formula & system & method & remark & XPS chemical shift of Hf 4f7/2 from the substrate component [eV] \\
\hline
pristine (001) facet of m-HfO2 & surface Hf atom (bonded to 6 O, and to N of the adsorbate; 0.6 Å below the adsorbate-free surface's top heavy atom) beside intact adsorbed HfCp(NMe2)3, at a coverage of 0.95/nm² & HSE06 ΔSCF on r2SCAN+rVV10 geometries & its lab check passed, but had no case like this; the surface is metastable, as it has a lower form; partly dissociated, with a bond stretched by over 18%; a bond of the surface opens; less sure for a transition metal in a compound & -0.21 \\